Crystal, Symmetry, System, Functional, Remark, Result
AlSc, "Pm-3m, cubic", -, RPBE on rescaled r²SCAN geometries, not checked against measurements, "area-normalised bulk conductance in the ballistic limit ([1-21] direction, 300 K) 0.384 ×10¹⁵ S/m²"
HfAl3, "I4/mmm, tetragonal", D0_22 structure, PBEsol + non-self-consistent spin-orbit coupling on rescaled r²SCAN geometries, not checked against measurements, "area-normalised bulk conductance in the ballistic limit ([1-1-1] direction, 300 K) 0.480 ×10¹⁵ S/m²"